Sn in P6<sub>3</sub>/mmc, no. 194, (0001) facet, H-passivated thin film, t = 23.0 Å by DFT (PBE) (remark: doubtful) => density of states within about 0.2 eV of the Fermi level 0.028 states/eV per atom
MoPI in P6<sub>3</sub>mc, no. 186, free-standing 2D crystal, 1 layer thick by r2SCAN meta-GGA => density of states within about 0.2 eV of the Fermi level 1.122 states/eV per atom
Cr, (001) surface slab, ~10 Å thick, outermost Cr replaced by Ni by DFT (PBEsol) => density of states within about 0.2 eV of the Fermi level 1.212 states/eV per atom, spin polarisation near the Fermi level -2.57 %, largest spin moment on one atom 0.542 μB
D019 Ti<sub>3</sub>In in P6<sub>3</sub>/mmc, no. 194, (0001) facet, d<sub>slab</sub> = 4.7 Å by DFT (PBE) => density of states within about 0.2 eV of the Fermi level 2.184 states/eV per atom
Nb<sub>2</sub>AsP in Imm2, no. 44, (010) facet, d<sub>slab</sub> = 6.8 Å by revPBE+SOC => density of states within about 0.2 eV of the Fermi level 0.577 states/eV per atom
NiFe in Pmmn, no. 59, (100) facet, d<sub>slab</sub> = 6.3 Å by DFT-LDA => density of states within about 0.2 eV of the Fermi level 1.138 states/eV per atom, spin polarisation near the Fermi level -62.29 %, largest spin moment on one atom 2.921 μB
V<sub>2</sub>AlC MAX phase, (10-10) facet, d<sub>slab</sub> = 7.6 Å by DFT (PBE) => density of states within about 0.2 eV of the Fermi level 0.917 states/eV per atom
CoNi<sub>2</sub>Si<sub>6</sub> in P-3m1, no. 164, (10-10) facet, d<sub>slab</sub> = 13.2 Å by revPBE (remark: doubtful) => density of states within about 0.2 eV of the Fermi level 0.316 states/eV per atom
W<sub>2</sub>GeSi<sub>3</sub> in Amm2, no. 38 by DFT (PBEsol) => density of states within about 0.2 eV of the Fermi level 0.128 states/eV per atom
Hf3Ge2 in P4/mbm, (100) surface, 3.6 Å film by r2SCAN meta-GGA => density of states within about 0.2 eV of the Fermi level 1.272 states/eV per atom
TaNbC<sub>2</sub> in P4/mmm, no. 123 by PW91 => density of states within about 0.2 eV of the Fermi level 0.334 states/eV per atom, mean Fermi velocity 8.605 10⁵ m/s
NaYAgIn, (110) surface slab, roughly 8 angstroms thick by DFT-LDA => density of states within about 0.2 eV of the Fermi level 0.762 states/eV per atom